We ran r2SCAN on Sc2CoNi (Amm2) and found that its cell volume per atom is 17 Å³/atom. When Zr3Ir2PdZnAl2 (Amm2) is calculated with r2SCAN, the cell volume per atom is 17 Å³/atom. We ran r2SCAN+rVV10 on C9H10N6O9Zn (P-1) and found that its cell volume per atom is 10 Å³/atom. We ran r2SCAN+rVV10 on SrLaPt (Pmmn) and found that its cell volume per atom is 37 Å³/atom.